Calculated properties

r²SCAN gives the (100) surface plane of As2MgPd7Sb2 in C2/m (film 8.1 angstroms in thickness) a surface formation energy of 0.9 J/m^2.

HSE12 gives Hf5S2Se6Te2 in P3m1 (remark: doubtful: the average over energy may be far from the value at the Fermi level itself, and can even change the other way) a density of electronic states g(E) within roughly 0.4 eV on either side of the Fermi level of 0.100 states/eV per atom.

rVV10 predicts that a sheet of Mn2CoO6 in P-31m (1 layer) has a formation energy from the elements of -1.5 eV/atom.

PBEsol gives a neutral Sn vacancy (V(Sn)) (site 1 of 3) in InNi2Sn in Pmm2 (cell size N_atoms = 24) a density of electronic states g(E) within roughly 0.4 eV on either side of the Fermi level of 0.547 states/eV per atom.

HSE06 gives Na5PO4Te in P4/nmm a lattice parameter along the a axis of 7.273 Å, a c-axis lattice parameter of 7.918 Å, a density of 2.677 g/cm3, an average nearest-neighbour interatomic distance of 2.021 Å and a mean bond length at the P site for 4-fold coordination of 1.546 Å.

r²SCAN gives the (110) surface of La2AuP2O in C2/m (8.0 Å film) an ionization potential of 3.0 eV.

r2SCAN+D3(BJ) predicts that the (110) surface plane of ordered Ba0.25Sr0.75S in P4/mmm (film 15.2 angstroms in thickness) has an ionization potential of 4.5 eV.

MACE-MPA-0 (machine-learned potential) gives NbNiSi2 in P4/nmm a volume per atom of 14 Å3/atom.

TM gives a nanosheet of MoSSe3W in P21/m (layer count 1) (remark: doubtful) a CBM effective mass of 0.44 m0.

HSE06 gives Cu3Mg3Y in P63/m (remark: doubtful: it includes the strain energy of another functional's geometry) a formation energy from the elements of -0.1 eV/atom.

vdW-DF-C09 predicts that the (110) surface plane of Pt2TiZn2 in C2/m (film 9.8 angstroms in thickness) (remark: doubtful: it includes the strain energy of another functional's geometry) has a surface formation energy of 2.7 J/m^2.

PET-OMat-S (machine-learned potential) gives Ru2NiAl2 in I4mm a lowest optical phonon frequency at Γ (imaginary shown as negative) of 135.8 cm-1.

PBEsol gives the (110) surface of Ti4AgZn in P4/mmm (4.2 Å film) a density of electronic states g(E) within roughly 0.2 eV on either side of the Fermi level of 1.490 states/eV per atom.

PBEsol predicts that a (111) film of VPd3 (about 11 Å thick, with Zn for the outermost Pd) has a workfunction of 4.6 eV.

r²SCAN predicts that a (11-20) surface slab of FrLuS2 (ca. 8 Å thick, in the ordered crystal's own setting) has an electron affinity of 1.6 eV.

r²SCAN predicts that Mo substituting for Mn in Ta2MnSe4 in P-1 (1 in 4) has a density of electronic states g(E) within roughly 0.4 eV on either side of the Fermi level of 0.314 states/eV per atom, a spin polarisation in the vicinity of the Fermi level of -5.48 %, a net spin magnetic moment per cell of 2.217 Bohr magnetons and a maximum site-projected spin moment of 4.351 Bohr magnetons.